{"formula": "ordered CaCd₀.₅Zn₀.₅S₂", "sg": "#123", "xc": "LDA", "enthalpy of formation [eV atom⁻¹]": -1.40}